{"compound": "SSeSnZn", "space_group": "P6_3mc", "system": "constrained to the HgZnSSe lattice", "method": "HSE06", "calculated lowest direct bandgap [eV]": 1.595}